an O vacancy with added S near the interface of amorphous HfO2 on amorphous In2O3, 0.6 Å into the amorphous In2O3 from interface 1
functional: r2SCAN meta-GGA
remark: one site in one model; a lower structure may be missing; not checked against measurements
binding energy (positive if bound) relative to a free S atom (Fermi level at the CBM of amorphous In2O3): 2.60 eV

the reaction MoO2Cl* → MoO2* + Cl* on Mo(111)
functional: harmonic transition-state theory on optB88-vdW//rev-vdW-DF2
remark: the same calculation in rev-vdW-DF2 missed its lab check on barriers
log10 of the forward rate constant in s⁻¹ (200 °C): 10.7
log10 of the forward rate constant in s⁻¹ (300 °C): 11.1
log10 of the forward rate constant in s⁻¹ (400 °C): 11.4
log10 of the backward rate constant in s⁻¹ (300 °C, per site at unit coverages): 9.7

Si dangling bond back-bonded to three C atoms near the interface of SiO2 on the polar faces of 4H-SiC (model 2), 0.8 Å deep in 4H-SiC, interface 1, Si-face (0001) 4H-SiC/SiO2
functional: HSE06 hybrid DFT
remark: one site in one model; this method failed its lab check
effective correlation energy U (charge 0): 1.16 eV

Si vacancy on Rh-terminated Pnma Rh2Si(100), unreconstructed surface, lowest-energy termination
functional: PBEsol + transition-state theory with r²SCAN vibrations
remark: the same calculation in r2SCAN missed its lab check on pure metals' adatoms
log10 of the defect's own diffusion coefficient in cm²/s at 300 °C (across [010]): -20.8
log10 of the surface mass-transport diffusivity δD in cm³/s at 100 °C (across [010], stoichiometric crystal): -51.1
log10 of the surface mass-transport diffusivity δD in cm³/s at 300 °C (across [010], stoichiometric crystal): -36.2
log10 of the surface mass-transport diffusivity δD in cm³/s at 400 °C (across [010], stoichiometric crystal): -32.1